{"compound": "Cs3CrF6", "space_group": "Fm-3m", "method": "r²SCAN", "remark": "doubtful", "electron effective mass m* [m_e]": 1.89}
{"compound": "Bi2AuSr", "system": "slab cut parallel to the (100) plane, slab thickness of about 7 Å, surface indexed in the ordered cell", "method": "PBEsol", "work function [eV]": 3.46}
{"compound": "Ru7Ti2Ta3", "space_group": "P-3m1", "method": "MS0", "density of states within about 0.4 eV of the Fermi energy [states/eV per atom]": 1.063}
{"compound": "In3HfSc2", "space_group": "P4/mmm", "system": "(101) slab, 9.2 Å slab", "method": "r²SCAN", "mean nearest-neighbor separation [Å]": 3.040, "separation of the film's two opposite outermost atomic planes [Å]": 8.083, "min. internuclear distance [Å]": 2.998}
{"compound": "AuBa2", "space_group": "I4/mcm", "system": "(100) slab, 3.9 Å slab", "method": "PBEsol", "density of states within about 0.2 eV of the Fermi energy [states/eV per atom]": 0.842}
{"compound": "Co8RhTi3", "space_group": "P2/m", "method": "PBEsol", "remark": "doubtful: two programs disagree under PBEsol", "magnetization M [μB/atom]": 0.14}
{"compound": "Ir3TiCa2", "space_group": "P6_3/mmc", "system": "neutral Ca_Ir, 36-atom host supercell, chemical potentials taken from the elemental phases", "method": "r2SCAN+SOC", "remark": "doubtful: it includes the strain energy of another functional's geometry", "defect formation energy [eV]": 2.79}
{"compound": "PbI2", "space_group": "P3m1", "system": "2D sheet, 3-layer slab", "method": "r2SCAN+rVV10", "ionisation energy [eV]": 6.47}